Calculated properties

Task: estimate the r2SCAN meta-GGA result for C3GaZr4 (space group P63/mmc, #194).
Answer: per-atom electron population of the occupied Zr(4d) states 2.8, per-atom electron population of the occupied Ga(4s) states 1.3, barycentre of the filled part of the Ga 4s band referenced to the Fermi energy -5.67 eV, per-atom electron population of the occupied Ga(4p) states 2.2, barycentre of the filled part of the Ga 4p band referenced to the Fermi energy -1.75 eV and per-atom electron population of the occupied C(2p) states 3.3

Q: What does r2SCAN meta-GGA give for ScNiPtSn (space group F-43m)?
A: The per-atom electron population of the occupied Sc(3d) states is 1.9, the barycentre of the filled part of the Sc 3d band referenced to the Fermi energy is -2.88 eV, the per-atom electron population of the occupied Ni(3d) states is 9.0, the barycentre of the filled part of the Ni 3d band referenced to the Fermi energy is -1.64 eV, the per-atom electron population of the occupied Pt(5d) states is 9.0 and the barycentre of the filled part of the Pt 5d band referenced to the Fermi energy is -4.05 eV.